DFT results

HSE06 run on HfZrO₄ (hafnium zirconate) (Pc), O vacancy complexed with a Sc-for-Hf substitution (V_O–Sc_Hf), alloy with ordered site occupancies, energetically preferred defect structure taken separately for each charge (remark: not checked against measurements) finished: change in formation energy at a hydrostatic volume change of -1.5% (charge +1, Fermi level at the valence band top) = 3 meV, change in formation energy at a hydrostatic volume change of +1.5% (charge +1, Fermi level at the valence band top) = -14 meV, change in formation energy at -2% biaxial strain in the (001) plane (charge +1, Fermi level at the valence band top) = -119 meV, change in formation energy at +2% biaxial strain in the (001) plane (charge +1, Fermi level at the valence band top) = 31 meV, change in formation energy at -1% strain under uniaxial stress along [100] (charge +1, Fermi level at the valence band top) = -14 meV, change in formation energy at +1% strain under uniaxial stress along [100] (charge +1, Fermi level at the valence band top) = 5 meV
HSE06 run on zinc-blende cadmium(II) telluride (F-43m), Cd vacancy complexed with a Cl-for-Te substitution (V_Cd–Cl_Te), energetically preferred configuration in each charge state (remark: not checked against measurements) finished: change in formation energy at a hydrostatic volume change of -1.5% (charge +1, Fermi level at the valence band top) = -21 meV, change in formation energy at a hydrostatic volume change of +1.5% (charge +1, Fermi level at the valence band top) = -2 meV, change in formation energy at -2% biaxial strain in the (001) plane in the most favourable orientation (charge +1, Fermi level at the valence band top) = -86 meV, change in formation energy at +2% biaxial strain in the (001) plane in the most favourable orientation (charge +1, Fermi level at the valence band top) = 27 meV, change in formation energy at -1% strain under uniaxial stress along [110] in the most favourable orientation (charge +1, Fermi level at the valence band top) = -15 meV, change in formation energy at +1% strain under uniaxial stress along [110] in the most favourable orientation (charge +1, Fermi level at the valence band top) = 4 meV
HSE06 run on zinc-blende gallium(III) arsenide, Ir interstitial (Irᵢ), energetically preferred configuration in each charge state (remark: the spin is unsure) finished: change in formation energy at a hydrostatic volume change of -1.5% (charge +1, Fermi level at the valence band top) = 132 meV, change in formation energy at a hydrostatic volume change of +1.5% (charge +1, Fermi level at the valence band top) = -126 meV, change in formation energy at -2% biaxial strain in the (001) plane in the most favourable orientation (charge +1, Fermi level at the valence band top) = 164 meV, change in formation energy at +2% biaxial strain in the (001) plane in the most favourable orientation (charge +1, Fermi level at the valence band top) = -140 meV, change in formation energy at -1% strain under uniaxial stress along [110] in the most favourable orientation (charge +1, Fermi level at the valence band top) = 52 meV, change in formation energy at +1% strain under uniaxial stress along [110] in the most favourable orientation (charge +1, Fermi level at the valence band top) = -58 meV
HSE06 run on hexagonal La2O3 (P-3m1), F on O's site next to Zr on La's site, in its lowest form at each charge (remark: not checked against measurements) finished: change in formation energy at a hydrostatic volume change of -1.5% (charge +2, Fermi level at the valence band top) = -24 meV, change in formation energy at a hydrostatic volume change of +1.5% (charge +2, Fermi level at the valence band top) = 5 meV, change in formation energy at -2% biaxial strain in the (001) plane (charge +2, Fermi level at the valence band top) = -98 meV, change in formation energy at +2% biaxial strain in the (001) plane (charge +2, Fermi level at the valence band top) = 241 meV, change in formation energy at -1% strain under uniaxial stress along [100] in the most favourable orientation (charge +2, Fermi level at the valence band top) = 29 meV, change in formation energy at +1% strain under uniaxial stress along [100] in the most favourable orientation (charge +2, Fermi level at the valence band top) = 4 meV
HSE06 run on zinc-blende ZnSe (F-43m), Se vacancy complexed with a Li-for-Zn substitution (V_Se–Li_Zn), energetically preferred configuration in each charge state (remark: not checked against measurements) finished: change in formation energy at a hydrostatic volume change of -1.5% (charge +1, Fermi level at the valence band top) = 102 meV, change in formation energy at a hydrostatic volume change of +1.5% (charge +1, Fermi level at the valence band top) = -108 meV, change in formation energy at -2% biaxial strain in the (001) plane in the most favourable orientation (charge +1, Fermi level at the valence band top) = 146 meV, change in formation energy at +2% biaxial strain in the (001) plane in the most favourable orientation (charge +1, Fermi level at the valence band top) = -49 meV, change in formation energy at -1% strain under uniaxial stress along [110] in the most favourable orientation (charge +1, Fermi level at the valence band top) = 63 meV, change in formation energy at +1% strain under uniaxial stress along [110] in the most favourable orientation (charge +1, Fermi level at the valence band top) = -17 meV
HSE06 run on zinc-blende boron monoarsenide, H interstitial complexed with a Be-for-B substitution (Hᵢ–Be_B), energetically preferred configuration in each charge state (remark: the pair may not be bound; not checked against measurements) finished: change in formation energy at a hydrostatic volume change of -1.5% (charge -2, Fermi level at the valence band top) = 162 meV, change in formation energy at a hydrostatic volume change of +1.5% (charge -2, Fermi level at the valence band top) = -162 meV, change in formation energy at -2% biaxial strain in the (001) plane in the most favourable orientation (charge -2, Fermi level at the valence band top) = 84 meV, change in formation energy at +2% biaxial strain in the (001) plane in the most favourable orientation (charge -2, Fermi level at the valence band top) = -735 meV, change in formation energy at -1% strain under uniaxial stress along [110] in the most favourable orientation (charge -2, Fermi level at the valence band top) = -89 meV, change in formation energy at +1% strain under uniaxial stress along [110] in the most favourable orientation (charge -2, Fermi level at the valence band top) = -210 meV
HSE06 run on wurtzite aluminium nitride, H interstitial complexed with a Hf-for-Al substitution (Hᵢ–Hf_Al), energetically preferred configuration in each charge state (remark: not checked against measurements) finished: change in formation energy at a hydrostatic volume change of -1.5% (charge -1, Fermi level at the valence band top) = 265 meV, change in formation energy at a hydrostatic volume change of +1.5% (charge -1, Fermi level at the valence band top) = -259 meV, change in formation energy at -2% biaxial strain in the (001) plane (charge -1, Fermi level at the valence band top) = 583 meV, change in formation energy at -1% strain under uniaxial stress along [100] in the most favourable orientation (charge -1, Fermi level at the valence band top) = 106 meV, change in formation energy at +1% strain under uniaxial stress along [100] in the most favourable orientation (charge -1, Fermi level at the valence band top) = -122 meV
HSE06 run on sapphire (aluminium oxide), Y-for-Al substitution complexed with a Mg-for-Al substitution (Y_Al–Mg_Al), energetically preferred configuration in each charge state (remark: the supercell may bias an open shell's anisotropy; not checked against measurements) finished: change in formation energy at a hydrostatic volume change of -1.5% (charge +1, Fermi level at the valence band top) = 461 meV, change in formation energy at a hydrostatic volume change of +1.5% (charge +1, Fermi level at the valence band top) = -458 meV, change in formation energy at -2% biaxial strain in the (001) plane (charge +1, Fermi level at the valence band top) = 1215 meV, change in formation energy at +2% biaxial strain in the (001) plane (charge +1, Fermi level at the valence band top) = -1016 meV, change in formation energy at -1% strain under uniaxial stress along [100] in the most favourable orientation (charge +1, Fermi level at the valence band top) = 180 meV, change in formation energy at +1% strain under uniaxial stress along [100] in the most favourable orientation (charge +1, Fermi level at the valence band top) = -222 meV
HSE06 run on diamond-cubic germanium (Fd-3m), Os at a substitutional site (Os_Ge), energetically preferred configuration in each charge state (remark: a charge isn't stable at this strain) finished: change in formation energy at a hydrostatic volume change of -1.5% (charge -1, Fermi level at the valence band top) = -12 meV, change in formation energy at a hydrostatic volume change of +1.5% (charge -1, Fermi level at the valence band top) = 11 meV, change in formation energy at +2% biaxial strain in the (001) plane in the most favourable orientation (charge -1, Fermi level at the valence band top) = -224 meV, change in formation energy at -1% strain under uniaxial stress along [110] in the most favourable orientation (charge -1, Fermi level at the valence band top) = -93 meV, change in formation energy at +1% strain under uniaxial stress along [110] in the most favourable orientation (charge -1, Fermi level at the valence band top) = -86 meV
HSE06 run on diamond cubic Si (Fd-3m), Zn on Si's site next to interstitial Co, in its lowest form at each charge (remark: the spin is unsure) finished: change in formation energy at a hydrostatic volume change of -1.5% (charge +1, Fermi level at the valence band top) = 58 meV, change in formation energy at a hydrostatic volume change of +1.5% (charge +1, Fermi level at the valence band top) = -59 meV, change in formation energy at +1% strain under uniaxial stress along [110] in the most favourable orientation (charge +1, Fermi level at the valence band top) = -24 meV
HSE06 run on monoclinic HfO2 (P21/c), Al on Hf's site next to interstitial Cu, in its lowest form at each charge (remark: the supercell may bias an open shell's anisotropy; not checked against measurements) finished: change in formation energy at a hydrostatic volume change of -1.5% (charge +1, Fermi level at the valence band top) = 6 meV, change in formation energy at a hydrostatic volume change of +1.5% (charge +1, Fermi level at the valence band top) = -16 meV, change in formation energy at -2% biaxial strain in the (001) plane (charge +1, Fermi level at the valence band top) = -203 meV, change in formation energy at +2% biaxial strain in the (001) plane (charge +1, Fermi level at the valence band top) = 30 meV, change in formation energy at -1% strain under uniaxial stress along [100] (charge +1, Fermi level at the valence band top) = -24 meV, change in formation energy at +1% strain under uniaxial stress along [100] (charge +1, Fermi level at the valence band top) = 18 meV
HSE06 run on MgO (magnesia) (Fm-3m), Ti-for-Mg substitution complexed with a Li-for-Mg substitution (Ti_Mg–Li_Mg), energetically preferred configuration in each charge state (remark: the supercell may bias an open shell's anisotropy; not checked against measurements) finished: change in formation energy at a hydrostatic volume change of -1.5% (charge 0) = 9 meV, change in formation energy at a hydrostatic volume change of +1.5% (charge 0) = -10 meV, change in formation energy at -2% biaxial strain in the (001) plane in the most favourable orientation (charge 0) = -22 meV, change in formation energy at +2% biaxial strain in the (001) plane in the most favourable orientation (charge 0) = -70 meV, change in formation energy at -1% strain under uniaxial stress along [110] in the most favourable orientation (charge 0) = -5 meV, change in formation energy at +1% strain under uniaxial stress along [110] in the most favourable orientation (charge 0) = -16 meV
HSE06 run on 4H-carborundum (P6₃mc), P-for-C substitution complexed with a Cl-for-C substitution (P_C–Cl_C), energetically preferred configuration in each charge state (remark: not checked against measurements) finished: change in formation energy at a hydrostatic volume change of -1.5% (charge -1, Fermi level at the valence band top) = 591 meV, change in formation energy at a hydrostatic volume change of +1.5% (charge -1, Fermi level at the valence band top) = -581 meV, change in formation energy at +2% biaxial strain in the (001) plane (charge -1, Fermi level at the valence band top) = -1556 meV, change in formation energy at -1% strain under uniaxial stress along [100] in the most favourable orientation (charge -1, Fermi level at the valence band top) = 176 meV, change in formation energy at +1% strain under uniaxial stress along [100] in the most favourable orientation (charge -1, Fermi level at the valence band top) = -347 meV
HSE06 run on hafnon (hafnium orthosilicate), Y-for-Hf substitution complexed with a P-for-Si substitution (Y_Hf–P_Si), energetically preferred configuration in each charge state (remark: not checked against measurements) finished: change in formation energy at a hydrostatic volume change of -1.5% (charge -2, Fermi level at the valence band top) = 303 meV, change in formation energy at a hydrostatic volume change of +1.5% (charge -2, Fermi level at the valence band top) = -315 meV, change in formation energy at -2% biaxial strain in the (001) plane (charge -2, Fermi level at the valence band top) = 389 meV, change in formation energy at +2% biaxial strain in the (001) plane (charge -2, Fermi level at the valence band top) = -416 meV, change in formation energy at -1% strain under uniaxial stress along [100] in the most favourable orientation (charge -2, Fermi level at the valence band top) = 86 meV, change in formation energy at +1% strain under uniaxial stress along [100] in the most favourable orientation (charge -2, Fermi level at the valence band top) = -95 meV
HSE06 run on monoclinic zirconium oxide, Sc-for-Zr substitution complexed with a N-for-O substitution (Sc_Zr–N_O), energetically preferred configuration in each charge state (remark: the spin is unsure; not checked against measurements) finished: change in formation energy at a hydrostatic volume change of -1.5% (charge +2, Fermi level at the valence band top) = 20 meV, change in formation energy at a hydrostatic volume change of +1.5% (charge +2, Fermi level at the valence band top) = -44 meV, change in formation energy at -2% biaxial strain in the (001) plane (charge +2, Fermi level at the valence band top) = -111 meV, change in formation energy at +2% biaxial strain in the (001) plane (charge +2, Fermi level at the valence band top) = -81 meV, change in formation energy at -1% strain under uniaxial stress along [100] (charge +2, Fermi level at the valence band top) = 14 meV, change in formation energy at +1% strain under uniaxial stress along [100] (charge +2, Fermi level at the valence band top) = -19 meV
HSE06 run on cubic Y2O3 (Ia-3), Al on Y's site next to Si on Y's site, in its lowest form at each charge (remark: not checked against measurements) finished: change in formation energy at a hydrostatic volume change of -1.5% (charge -1, Fermi level at the valence band top) = -123 meV, change in formation energy at a hydrostatic volume change of +1.5% (charge -1, Fermi level at the valence band top) = 99 meV, change in formation energy at -2% biaxial strain in the (001) plane in the most favourable orientation (charge -1, Fermi level at the valence band top) = -310 meV, change in formation energy at +2% biaxial strain in the (001) plane in the most favourable orientation (charge -1, Fermi level at the valence band top) = -10 meV, change in formation energy at -1% strain under uniaxial stress along [110] in the most favourable orientation (charge -1, Fermi level at the valence band top) = -82 meV, change in formation energy at +1% strain under uniaxial stress along [110] in the most favourable orientation (charge -1, Fermi level at the valence band top) = -17 meV